[r2SCAN on HSE06 geometries] orthorhombic Si2N2O [Cmc21], nearest-neighbor H_{i}–F_{O} pair, charge -1, spin 1/2, about Cs symmetry, nucleus: N with 3 Si at 1.71 to 1.81 Å, 1.81 Å from the atom with the most spin, mean of 2 alike (remark: this charge is never the stable one): ¹⁴N quadrupole coupling constant e²qQ/h = -2.25 MHz, ∫(ρ↑ − ρ↓) dV over the atom's Voronoi cell = 0.027 electrons
[rev-vdW-DF2] bare Cu(100), ordered monolayer of the carboxylic acid C12H24O2 (R-COOH → RCOO* + ½ H2, R = undecyl), 4.51 molecules per nm², 2 per cell: number of gauche defects in the tails = 0 per cell, average number of molecule–surface bonds = 2.5 per molecule, average O(molecule)–Cu(surface) bond distance = 2.03 Å
[HSE06 (partly with r2SCAN force constants) + T-matrix and Boltzmann transport] diamond cubic Si [Fd-3m], Ta on Si's site, charge +1, Ta relaxed off the site, no free-carrier scattering, 1e20 defects/cm³ (remark: the same calculation in r2SCAN missed its lab check on dopants that give free carriers; from a small supercell, whose images affect the defect strongly): defect contribution to the mean phonon scattering rate at 1 THz = 1.4 ns⁻¹, defect contribution to the mean phonon scattering rate at 1.5 THz = 13 ns⁻¹, defect contribution to the mean phonon scattering rate at 2 THz = 240 ns⁻¹, defect contribution to the mean phonon scattering rate at 3 THz = 170 ns⁻¹, defect contribution to the mean phonon scattering rate at 4 THz = 180 ns⁻¹, defect contribution to the mean phonon scattering rate at 6 THz = 150 ns⁻¹
[r2SCAN with a full core hole] amorphous indium gallium zinc oxide with an atomic ratio of In:Ga:Zn = 5:1:6, mean spectrum of 8 random O atoms, pristine, quenched model 2, 1 eV broadening, energies calibrated against the measured ZnO peak (remark: such values missed their lab check; a learned potential made the glass): onset energy of the oxygen K-edge NEXAFS spectrum at the 0.25 Mb level = 531.51 eV, centroid energy of the O K-edge absorption spectrum between 528 and 548 eV = 538.35 eV, energy position of peak 1 of 2 in the O K-edge X-ray absorption near-edge structure = 533.9 eV, O K-edge absorption peak energy (2nd of 2 peaks) = 538.0 eV
[optB88-vdW//rev-vdW-DF2] the reaction cyclo[C(CH2CH3)(SiH3)CHCHCHCH]* → cyclo[C(CH2CH3)(SiH2)CHCHCHCH]* + H* on Ni-terminated δ-Ni2Si(100) (axes b < a < c) (remark: the same calculation in rev-vdW-DF2 missed its lab check; it probably has a faster way to split): ETS − EIS, with the adsorbed reactant as initial state = 0.03 eV, apparent activation energy relative to the gas-phase reactant = -2.84 eV
[r2SCAN+rVV10] Zn/Nb co-doped zinc-blende GaN (25% Zn and 12.5% Nb, as fractions of cation sites), stress-free, Ga30Zn12Nb6N48 SQS supercell, one configuration: effective number of nearest neighbors of Ga = 3.9, mean bond length of gallium atoms = 1.944 Å, effective number of nearest neighbors of Nb = 3.9, mean bond length of niobium atoms = 1.946 Å, effective number of nearest neighbors of Zn = 3.8, mean bond length of zinc atoms = 2.021 Å
[r2SCAN+rVV10//rev-vdW-DF2] loss of one O atom from adsorbed MoOF to the Mo(111) surface, leaving MoF* and O* (remark: this method puts whole depositions too far uphill): energy change of the surface reaction, each species adsorbed on its own = 0.18 eV
[a collision-limit estimate on PBE0-D3(BJ) with Lindemann falloff] gas-phase reaction SiHBr3 → SiHBr2 + Br (remark: not checked against measurements): upper-limit log10 k (k in s⁻¹) at 300 °C with 100 Pa of N2 as bath gas = -18.0
[r2SCAN+rVV10] bare β-Si3N4(10-10), surface N atom (bonded to 4 Si; 1.9 Å below the surface's top heavy atom; one of 3 alike): smallest bond length d(N–Si) = 1.84 Å, max. N-Si bond distance = 2.11 Å
[r²SCAN] O dangling bond (backed by one Si) near the interface of SiO2 on the polar faces of 4H-SiC, 3.3 Å into the amorphous SiO2 from interface 1, the Si face, (0001), of 4H-SiC against SiO2, total charge 0, reaction: O-H + H′2 → O-H′ + HH′ (remark: one path at one site in one model; only H's modes are counted; the same calculation in HSE06 missed its lab check): ΔZPE of the forward barrier for H = 0.073 eV, ΔZPE of the forward barrier for D = 0.052 eV, zero-point vibrational energy correction to the reverse activation barrier, ordinary hydrogen (¹H) = 0.073 eV, change in reverse barrier height due to zero-point energy, D case = 0.052 eV, zero-point energy correction to the reaction energy, with hydrogen = 0.000 eV, ZPE correction to ΔE_rxn with D in place of H = 0.000 eV
[ωB97M-V//ωB97X-D3(BJ)] gaseous OsO, name: osmium monoxide (remark: a ground state's spin is unsure; spin-contaminated; lacks the spin-orbit correction): singlet–triplet splitting ΔEST (triplet minus singlet, no ZPE) = 0.00 eV, electronic energy of the quintet relative to the singlet = 0.01 eV
[rev-vdW-DF2//PBE0-D3(BJ)] gas-phase reaction Hdmap → CH3NCH2CH(CH3)OH + CH3, Hdmap: 1-dimethylamino-2-propanol (remark: not checked against measurements): enthalpy of reaction at 298 K = 319.7 kJ/mol
[r2SCAN+rVV10] densified SiO2 glass, reaction Si-O + H2O → Si-OH + H-O of one molecule with one Si-O bond, TS, one representative site with initial d(Si–O) = 1.61 Å and ∠Si–O–Si = 143°, attacked Si neighbors 4 O, leaving O neighbors 2 Si (remark: the glass is a bond-switching model): imaginary wavenumber ν̃‡ with the spectator glass atoms fixed = 315 cm^-1, distance between the attacked Si and the leaving O = 1.87 Å, separation between the Si under attack and the incoming molecule's O = 1.79 Å, distance between the O of the molecule and the transferred H = 1.39 Å, interatomic distance between the departing O and the migrating H = 1.08 Å
[r2SCAN+rVV10//rev-vdW-DF2] reaction Ru(dmpd)* → Ru(CH3C(CH2)CC(CH2)CH3)* + H* on Ru(10-11), dmpd: 2,4-dimethylpentadienyl (remark: this method puts whole depositions too far uphill): energy change of the surface reaction, each species adsorbed on its own = -0.27 eV
[LAK + Landauer transport] (031) twin boundary of C54-structured TiSi2, with a the shortest axis and c the longest (remark: the same calculation in r2SCAN missed its lab check on pure metals' clean boundaries): specific resistance (resistance × area) = 1.54 fΩ m², mean electron reflection probability = 48.7 %, specific Landauer conductance (per unit area) = 0.3157 ×10¹⁵ S/m²
[r2SCAN-D4//ωB97X-D3(BJ)] vapor-phase BF3(OH2) splitting into neutral BF3 and H2O fragments (remark: not checked against measurements): bond dissociation energy D_0 = 0.35 eV
[r2SCAN-D4//ωB97X-D3(BJ)] Ir(C2H4)⁻ + CO⁺ ion-pair channel of gas-phase Ir(C2H4)(CO) under electron impact (remark: not checked against measurements; a ground state's spin is unsure): thermodynamic threshold energy at 0 K = 15.78 eV
[ωB97X-D3(BJ)] gaseous Co(SiH3)(CO)2⁻, doublet, anion of: dicarbonyl(silyl)cobalt: ZPE correction = 1.057 eV
[optB88-vdW//rev-vdW-DF2] surface reaction SiCl2I2* → SiCl2I* + I* on the Si-terminated MnP-type RhSi(011) surface (axes b < a < c) (remark: the same calculation in rev-vdW-DF2 missed its lab check): ETS − EIS, with the adsorbed reactant as initial state = 0.13 eV, apparent activation energy relative to the gas-phase reactant = -0.82 eV
[r2SCAN+rVV10] noncentrosymmetric orthorhombic Pca2₁ polymorph of HfO2, -2% biaxially strained (001) film, homogeneous polarization reversal along the T-phase path (remark: not checked against measurements): polarisation switching barrier = 90.6 meV per formula unit, switched charge density along c divided by two (Ps) = 60.4 μC/cm2
[r²SCAN] amorphous indium gallium zinc oxide with an atomic ratio of In:Ga:Zn = 5:1:3, O atom (bonded to 2 In and 1 Ga; 3.67 Å from the defect) at an O vacancy holding one H (charge -1; as H on metal; the missing O was bonded to 1 Ga and 2 Zn; nearest metals Zn at 2.0 Å, Zn at 2.0 Å, Ga at 2.1 Å, In at 2.6 Å and Ga at 3.3 Å) (remark: not checked against measurements; a learned potential made the glass; metals trap two of the electrons, and in HSE06 such forms are almost never as stable as charge +1; without the cell's charged background, about 0.2 eV higher per unit of positive charge; with the core hole its sign may differ): O 1s BE shift (initial state only) vs. mean O BE of the defect-free film = -0.56 eV, initial-state contribution to the O 1s binding energy shift, referenced to the same atom with no defect present = 0.01 eV
[RPBE//r2SCAN+rVV10] F/H-terminated AlN(10-10) (one F per surface Al, one H per surface N), etch step *Al + *NH + HCl(g) + H2O(g) → *Al-Cl + *NH-H + H2O(g) (HCl splitting its H-Cl bond over Al and NH, with H2O as the proton's relay), in-plane cell area of 0.93 nm² (remark: not checked against measurements): E_act (adsorbed reactants → TS) = 2.60 eV, transition-state energy minus the sum of the isolated reactant energies = 2.39 eV, energy barrier for the back reaction from the adsorbed product complex = 0.27 eV
[ωB97X-D3(BJ)] gaseous GeH2Et⁻, singlet, anion of: ethyldihydridogermanium: Ge Hirshfeld charge = -0.33 e, net Hirshfeld charge on each monatomic H ligand of the central Ge = -0.16 e, Hirshfeld charge on the ethyl group = -0.34 e
[LDA] orthorhombic antipolar HfO2 (space group No. 61, Pbca) containing aluminum on 6.25% of its cation sites and charge-balancing oxygen vacancies on 1.56% of its O sites, epitaxially strained to the (001) plane of the polar phase at -2% biaxial strain, in its own lowest-energy orientation, single Hf30Al2O63 SQS (remark: not checked against measurements): minimum pseudocubic lattice parameter = 4.859 Å, intermediate pseudo-cubic cell parameter = 5.063 Å, longest edge of the pseudocubic cell = 5.151 Å
[r2SCAN+rVV10//rev-vdW-DF2] SiF2 adsorbed on NiSi(111) exposing both Ni and Si atoms (remark: the same calculation in rev-vdW-DF2 missed its lab check; some starts fell apart, so it may be short-lived): ΔE_ads (negative for stable adsorption) = -2.56 eV, E_f [HF(g)/SiH4(g)/H2(g) reference] = -3.41 eV
[RPBE ΔSCF on r2SCAN+rVV10 geometries] Ir(111), with a quarter layer of O in fcc hollows (2×2), N atom (bonded to N and C) of intact adsorbed benzotriazole, coverage 0.98 per nm² (remark: not checked against measurements): core-level N 1s binding-energy shift (relative to N bonded to N and C in gaseous benzotriazole, after adding the adsorbate-free surface's work function) = -0.87 eV
[r2SCAN ΔSCF on HSE06 geometries] Al2O3 layer on the (0001) surface of Al0.25Ga0.75N, Al atom (bonded to 4 O at 1.69 to 1.79 Å; 4.5 Å into the amorphous Al2O3 from the interface at the Ga face (0001) of Al0.25Ga0.75N) in a stack (remark: atoms' shifts narrowly missed their lab check; one small model of the interface; the glass has partly ordered; the frozen core made Al's shifts 12% off in test molecules; includes this model's interface dipole): Al 2p chemical shift from the average binding energy in the bulk-like region of the Al0.25Ga0.75N = 0.62 eV
[r2SCAN on r2SCAN+rVV10 geometries] BPSG (Si28B6P4O75 model, Si:B:P = 14:3:2), reaction P=O + HF → P(F)-OH of one molecule with one P=O bond, at one 1.45 Å bond picked as typical, with the attacked P bonded to O at 1.45, O at 1.57, O at 1.57 and O at 1.58 Å, and the double bond's O to P at 1.45 Å, the 2nd of 2 such (remark: the same calculation in r2SCAN+rVV10 missed its lab check on reaction energies; the glass is a bond-switching model): ΔEr with respect to the isolated gas molecule and the empty glass host (exothermic if < 0) = -0.23 eV
[r2SCAN+rVV10] near-interface O dangling-bond defect (O bonded to two Hf) with additional H in a-HfO2/monolayer WSe2, distance from interface 2 into the amorphous HfO2: 1.2 Å (remark: one site in one model; a lower structure may be missing; not checked against measurements): binding energy (positive if bound) relative to a free H atom (Fermi level at the VBM of monolayer WSe2) = 4.25 eV, binding energy (positive if bound) relative to a free H atom (Fermi level at mid-gap of monolayer WSe2) = 3.54 eV, binding energy (positive if bound) relative to a free H atom (Fermi level at the CBM of monolayer WSe2) = 2.84 eV
[transition-state theory with Eckart tunneling on PW6B95-D3(BJ)//ωB97X-D3(BJ)] gas-phase reaction H2O + SiH(OSiH3)3 → H2 + Si(OH)(OSiH3)3, second reactant: a molecular model of a hydride; surface modeled: silica (remark: not checked against measurements): log₁₀[k∞(100 °C)/(cm³ molec⁻¹ s⁻¹)] = -32.9, log₁₀[k∞(200 °C)/(cm³ molec⁻¹ s⁻¹)] = -28.9, log₁₀[k∞(300 °C)/(cm³ molec⁻¹ s⁻¹)] = -26.2, log₁₀[k∞(400 °C)/(cm³ molec⁻¹ s⁻¹)] = -24.3
[DD-r2SCAN] monoclinic Ga2O3, As_{O} center, at the O site with 4 Ga neighbors (average distance 2.01 Å), spin moment 0 μB in the +5 charge state and 1 μB in the +4 charge state (remark: it has rearranged away from the named sites; the same atoms are lower as another defect; one charge is never the lowest (negative U); an unsure charge correction; from an extrapolated curve; such values missed their lab check): E(q = +4, Req of q = +5) − E(q = +4, Req of q = +4) = 1.86 eV, Huang–Rhys factor for lattice relaxation after the charge-state change +5 → +4, evaluated in charge state +4 = 55
[PBEsol ΔSCF on HSE06 geometries] amorphous HfO2 film on amorphous SiO2, Si atom (bonded to 3 O at 1.69 to 1.78 Å; 1.5 Å from the defect's centre; 2.1 Å into the amorphous SiO2 from the interface) at an O vacancy (charge -1; spin moment 1 μB; 3.1 Å into the amorphous SiO2 from the interface) in a stack (remark: atoms' shifts narrowly missed their lab check; one small model of the interface; the frozen core made Si's shifts 12% too large in test molecules; not converged with the cell's size): ΔEB^initial(Si 2p) vs. the same atom without the defect = -1.56 eV